Calculated properties

LaPtRh<sub>3</sub>SbTe<sub>3</sub>Y<sub>3</sub> in Amm2
functional: r²SCAN+rVV10
atomic volume: 23.6 A^3/atom